Simulation summary

* polar orthorhombic (Pca21) HfO2 with Si on 6.25% of the cation sites and Sn on 6.25% of the cation sites, stress-free, one quasi-random Hf28Si2Sn2O64 cell: r²SCAN+rVV10 (remark: the polar phase is strongly distorted) effective coordination number of Si 4.9, mean bond length of Si 1.764 Å, effective coordination number of Hf 6.2, mean bond length of Hf 2.109 Å, effective coordination number of Sn 5.9, mean bond length of Sn 2.057 Å
* a (100) superlattice of anatase TiO2 and SiO2, 3 and 1 cation planes in turn, stress-free, space group Pmma: r²SCAN+rVV10 (remark: not checked against measurements) effective coordination number of Si 5.8, largest displacement of Si from its ideal site 0.10 Å, largest displacement of O from its ideal site 0.25 Å